the study of a defect in HSE06 (with r²SCAN+rVV10's lattice and size correction) run on Sb₁₆Se₂₁S₃ (P1̄), S-site As finished: HSE06 donor charge transition level below the conduction band minimum = 1.00 eV, HSE06 defect acceptor level above the VBM = 0.59 eV, deepest defect transition level measured from the nearer of the VBM and CBM (HSE06) = 0.59 eV
r²SCAN run on Pd₄Se (P4̄2₁c), (111) facet finished: surface energy = 1.2 J/m^2
GGA-PBEsol run on ZnCo₂Si (Fm3̄m), (331) facet, without spin polarization finished: vacuum work function = 4.8 eV
r²SCAN run on Cu4HfTe4 (I-42m) finished: shear modulus = 29 GPa, Young modulus = 74 GPa
r²SCAN+rVV10 run on CdNi₂La₂ (P4/mbm) finished: net magnetic moment μ = 0.0 μB/atom
the study of a defect (r²SCAN, along one configuration coordinate) run on scheelite-type hafnium germanate, Ge-site Mn finished: defect emission linewidth (FWHM) at T = 300 K = 0.76 eV, total Huang-Rhys (HR) factor of the defect centre = 17.3
HSE run on In7RuV8O32 (C2/m) (remark: the magnetic order is undecided) finished: net magnetic moment μ = 0.0 μB/atom
r²SCAN+rVV10 run on In₃BiTe₂ (I4/mmm), (001) facet finished: vacuum work function = 4.3 eV